Computed values

We ran r2SCAN meta-GGA on a neutral vacant hafnium site in Ca6HfO8 (Fm-3m) (hafnium-rich environment) and found that its unrelaxed formation energy is 17.38 eV and its change of net moment is 4 μB.
We ran HSE06 hybrid DFT on a (1 1 0)-oriented surface of cristobalite-like GeSe2 (I-42d) (outermost layer a half-occupied layer of GeSe2, subsurface GeSe2, from the bulk band edges) and found that its ionization potential is 6.43 eV.
When a (0 0 1)-oriented surface of tetragonal WSi2 (I4/mmm) (outermost layer Si, subsurface W) is calculated with r2SCAN meta-GGA, the work function is 4.60 eV. In experiments on WSi2 (I4/mmm), the work function is 4.7 eV (300 K).
We ran r2SCAN meta-GGA on a (01-12)-oriented surface of Ti2FeNiSb2 (R3m) (outermost layer 2 Sb, subsurface FeNi) and found that its work function is 4.62 eV.
When a (1 1 0)-oriented surface of Rb2Ag(SCN)3 (P2_1/c) (outermost layer a half-occupied layer of Ag, subsurface Ag) is calculated with r2SCAN meta-GGA, the surface energy is 0.18 J/m².
We ran PBE0 on Ga on Si's site next to Zr on Si's site in alpha-quartz SiO2 (P3221) (remark: the host may rearrange around Ga_Si–Zr_Si(+1)) and found that its transition level above valence band (+1/0) is 0.69 eV.
When a (1 1 0)-oriented surface of LiInW2O8 (C2/c) (outermost layer O, subsurface O) is calculated with r2SCAN meta-GGA, the outer atoms move out from slab middle (O) is 0.04 Å.
When a (10-12)-oriented surface of SrTa4O11 (P6_322) (outermost layer O, subsurface Ta2O, O and 5 O, from the bulk band edges) is calculated with HSE06 hybrid DFT, the electron affinity is 2.78 eV.
We ran HSE06 hybrid DFT on a complex of magnesium on the silicon site and antisite silicon on the carbon sublattice in 4H-SiC and found that its transition level above valence band (+3/0) is 1.07 eV, its transition level below conduction band (+3/0) is 2.07 eV, its transition level above valence band (0/-1) is 1.48 eV, its transition level below conduction band (0/-1) is 1.66 eV, its transition level above valence band (-1/-2) is 2.38 eV and its transition level below conduction band (-1/-2) is 0.76 eV.
When interstitial arsenic diffusion in θ-Al2O3 (1- charge state) is calculated with r2SCAN meta-GGA, the migration barrier (along [0 1 0]) is 0.26 eV and the upper bound on the migration barrier (within the (2 0 -1) plane) is 3.18 eV.
When EuYbH2I2 (P4mm) is calculated with r²SCAN+rVV10, the net magnetic moment is 1.17 μB per atom.
We ran r2SCAN meta-GGA on a (1 0 0)-oriented surface of AlCr4Se8 (F-43m) (outermost layer 2 Se, subsurface Cr2Se2) and found that its surface energy is 0.31 J/m².
When magnesium on the lithium site in LiTiF5 (C2/c) is calculated with r²SCAN with HSE06 band edges (remark: further charges may be stable), the transition level above valence band (+1/0) is 4.34 eV and the transition level below conduction band (+1/0) is 2.04 eV.
We ran r²SCAN+rVV10 with HSE06 band edges on chromium on the indium site in Ba3In2P4 (C2/c) and found that its unpaired electrons (charge +1) is 2, its unpaired electrons (charge 0) is 3, its unpaired electrons (charge -1) is 4 and its unpaired electrons (charge -2) is 5.
We ran r²SCAN+rVV10 on a (1 0 0)-oriented surface of C5H9ErN2O8 (C222_1) (outermost layer a half-occupied layer of H6C4, subsurface 2 H) and found that its outer atoms move out from slab middle (C) is 0.70 Å.
We ran r2SCAN meta-GGA on the (001) surface of Ba2V2Te2O11 (P21/m) (ending in O over V, 2 O, O, BaO and 2 Te) and found that its filled surface states above valence top is 0.20 eV and its tensile surface stress averaged over directions is 0.3 N/m.
When a (1 0 0)-oriented surface of Ag2HgSnSe2S2 (C2) (outermost layer Ag, subsurface Se) is calculated with r²SCAN+rVV10, the tensile surface stress averaged over directions is 0.2 N/m.
When a substitutionally disordered alloy of YTixAl1−xO3 (x = 0.25) (Pnma) is calculated with HSE06 hybrid DFT, the calculated band gap is 2.52 eV.
When S on Sb's site in monoclinic NaSbS2 (C2/c) (in the growth that favours it most) is calculated with r²SCAN with HSE06 band edges (remark: further charges may be stable), the formation energy with Fermi level in mid gap is 0.08 eV.
We ran r2SCAN meta-GGA on the (011) surface of KAuO2 (Pmmm) (ending in O over KAu) and found that its filled surface states above valence top is 0.17 eV and its tensile surface stress averaged over directions is 0.0 N/m.
When a complex of niobium on the titanium site and yttrium on the titanium site in anatase TiO2 is calculated with HSE06 hybrid DFT, the binding energy (positive if they attract) (Nb_Ti(+1) + Y_Ti(0) → Nb_Ti–Y_Ti(+1)) is 0.03 eV and the binding energy (positive if they attract) (Nb_Ti(+1) + Y_Ti(-1) → Nb_Ti–Y_Ti(0)) is 0.09 eV.
We ran r2SCAN meta-GGA on a substitutionally disordered alloy of (InxSc1−x)2O3 (x = 0.75) (Ia-3) and found that its volume is 12.8 Å³ per atom.
When silicon on the arsenic site in NbO(AsO4) (P4/n) (at the allowed chemical potentials that minimize its formation energy) is calculated with r²SCAN with HSE06 band edges, the formation energy with Fermi level at valence band top (charge +1) is 2.11 eV, the formation energy with Fermi level at valence band top (charge 0) is 2.14 eV and the formation energy with Fermi level at valence band top (charge -1) is 3.17 eV.
When a tellurium interstitial in ordered CdTe0.5Se0.5 (P-4m2) is calculated with r²SCAN+rVV10 with HSE06 band edges, the unpaired electrons (charge +2) is 0.00, the unpaired electrons (charge +1) is 1 and the unpaired electrons (charge 0) is 0.00.
We ran r²SCAN+rVV10 with HSE06 band edges on dysprosium on the silver site in AgIn2SbTe2 (Cmc2_1) (remark: further charges may be stable; 4f levels left out) and found that its transition level above valence band (+2/0) is 0.36 eV and its transition level below conduction band (+2/0) is 0.11 eV.
When nitrogen on the selenium site in ordered W0.5Mo0.5Se2 (P-6m2) (Wyckoff site 2h, x = 1/3, y = 2/3, z = 0.13) is calculated with r²SCAN+rVV10 with HSE06 band edges, the transition level above valence band (0/-1) is 0.43 eV and the transition level below conduction band (0/-1) is 0.99 eV.
When a (1 1 0)-oriented surface of BaSr3Ti4O12 (I4mm) (outermost layer a half-occupied layer of O, subsurface Sr2Ti2O2, from the bulk band edges) is calculated with r2SCAN meta-GGA, the ionization potential is 6.39 eV.
We ran r²SCAN+rVV10 on a substitutionally disordered alloy of CdSnxSi1−xAs2 (x = 0.25) (I-42d) and found that its mean nearest neighbour distances (Sn–As) is 2.59 Å and its mean nearest neighbour distances (Si–As) is 2.37 Å.
When the (001) surface of Hf3SnO8 (P2) (ending in 2 O over HfSn, from the bulk band edges) is calculated with r2SCAN meta-GGA, the electron affinity is 3.20 eV.
When a (1 1 1)-oriented surface of La6SnO12 (P-1) (outermost layer 3 O, subsurface O) is calculated with r2SCAN meta-GGA, the outer atoms move out from slab middle (O) is -0.17 Å.
We ran r²SCAN with HSE06 band edges on a vacant zinc site in Sr2ZnO3 (Pnma) (remark: further charges may be stable) and found that its zero phonon line (electron capture at charge -1) is 2.86 eV, its relaxation energy (electron capture at charge -1) is 0.92 eV, its mean phonon energy (electron capture at charge -1) is 41 meV, its lower bound on the Huang Rhys factor (electron capture at charge -1) is 22.6, its classical barrier to nonradiative capture (electron capture at charge -1) is 1.02 eV and its emission peak if radiative (electron capture at charge -1) is 1.94 eV.
When a neutral vacant boron site in TaMn2B4 (Immm) (Wyckoff 4i, x = 0, y = 0, z = 0.43, boron-rich growth) is calculated with r2SCAN meta-GGA, the formation energy is 1.37 eV.